First-principles data

Q: What does DFT-PBEsol give for neutral antisite Fe on the Ti sublattice (site 2 of 2) in FeTi<sub>3</sub>S<sub>6</sub> (P-31c) (40-atom cell, from the pure elements)?
A: The formation energy E<sub>f</sub> is 2.71 eV.

Q: What does hybrid DFT (HSE06) give for neutral antisite Zn on the Rh sublattice in Ga<sub>2</sub>ZnCuRh<sub>4</sub> (P4/mmm) (32-atom cell, from the pure elements) (remark: doubtful: it includes the strain energy of another functional's geometry)?
A: The formation energy E<sub>f</sub> is 0.44 eV.